## Zr3RuRh2 (space group P-3m1)
PBEsol results
near-Fermi-level density of states (DOS, window half-width ≈ 0.4 eV): 0.857 states/eV per atom

## VRh6Ga (space group P4/mmm)
r2SCAN+SOC results
near-Fermi-level density of states (DOS, window half-width ≈ 0.4 eV): 0.830 states/eV per atom

## tetragonal Al2WTi3 (space group P4/mmm, tetragonal), Cr_W, sublattice concentration 1/4
r2SCAN results
substitution energy: 0.43 eV

## orthorhombic SnMg4Se5 (space group Imm2, orthorhombic)
vdW-DF2 results
conduction-band effective mass: 0.78 m_e

## tetragonal ZnCu2Br4 (101) (space group I-42m, tetragonal), t_film = 14.9 Å
LDA results
ionization potential: 5.55 eV

## trigonal AuPdV2S4 (space group P-3m1, trigonal)
PBEsol+DMFT results
largest paramagnetic-state d-shell local moment at long times: 0.189 μB
largest instantaneous d-shell magnetic moment: 1.794 μB

## hexagonal PdTiGe (space group P-62m, hexagonal)
LDA results
remark: doubtful: it includes the strain energy of another functional's geometry
enthalpy of formation: -0.75 eV/atom

## monoclinic Sn6Pb6S8TeSe3 (space group Cm, monoclinic)
PBEsol results
mean nearest-neighbour (NN) distance of selenium for a coordination number of 6: 2.992 Å
mean nearest-neighbour (NN) distance of tellurium for a coordination number of 6: 3.111 Å

## YRh2GaSi (space group P4/nmm)
PBEsol+DMFT results
calculated band gap: 0.00 eV

## Rb2MgZn2Se4 (space group C2/m), (010) surface, 8.0 Å film
HSE06 results
calculated band gap: 2.32 eV

## spinel magnesium orthosilicate, As_Si, sublattice concentration 1/8
HSE06 results
remark: doubtful: it includes the strain energy of another functional's geometry
substitution energy: 6.56 eV

## Zr4InSiC2 (space group P-6m2), neutral Zr vacancy (site 2 of 2), 32-atom cell
HSE06 results
near-Fermi-level density of states (DOS, window half-width ≈ 0.4 eV): 0.324 states/eV per atom

## trigonal Ga3In5TeSe7 (space group P3m1, trigonal)
vdW-DF3-opt2 results
calculated occupied-unoccupied gap: 0.015 eV

## monoclinic In2ZnSe3S (space group Cm, monoclinic)
PBEsol results
bulk modulus: 40 GPa

## trigonal NiBa3Sb2O9 (space group P-3m1, trigonal), neutral V_Sb, supercell size: 30 atoms
r2SCAN results
remark: doubtful: the cell may not be fully relaxed
mean outward displacement of first-shell atoms from the defect site: 0.260 Å
max. displacement of host atoms: 0.377 Å

## MnNiSeS3 (space group Cm)
GAM results
remark: doubtful: it includes the strain energy of another functional's geometry
ΔH_mix relative to MnNiS4 (C2/m) and MnNiSe4 (C2/m): 3.271 meV atom⁻¹

## orthorhombic Y4LaP5 (100) (space group Immm, orthorhombic), t_film = 8.0 Å
LDA results
workfunction: 3.89 eV

## orthorhombic Cd2SeTe (100) (space group Pmn2_1, orthorhombic), t_film = 8.9 Å
HSE06@PBE results
conduction band minimum below the vacuum level: 3.91 eV

## tetragonal Au4Fe (space group I4/mmm, tetragonal)
r2SCAN results
enthalpy of formation: 0.03 eV/atom

## tetragonal AlRh8 (space group I4/mmm, tetragonal), neutral B_i, 27-atom cell, Rh-rich growth conditions
HSE06 results
remark: doubtful: it includes the strain energy of another functional's geometry
formation energy E_f: -0.80 eV

## hexagonal Co3Ru7 (space group P-6m2, hexagonal)
LDA results
near-Fermi-level density of states (DOS, window half-width ≈ 0.4 eV): 1.098 states/eV per atom
near-EF spin polarization: -3.73 %
maximum local spin moment: 1.032 μB

## trigonal Y2CaTe3 (space group P-3m1, trigonal), neutral Y_i, 24-atom host supercell, chemical potentials taken from the elemental phases
MACE-MPA-0 (machine-learned potential) results
formation energy E_f: 4.15 eV

## orthorhombic Ga3In3As2Sb4 (space group C222, orthorhombic)
HSE12s results
calculated band gap: 0.00 eV

## monoclinic Cu (copper) (space group C2/m, monoclinic), Pt_Cu (site 1 of 2), sublattice concentration 1/27
BEEF-vdW results
near-Fermi-level density of states (DOS, window half-width ≈ 0.4 eV): 0.273 states/eV per atom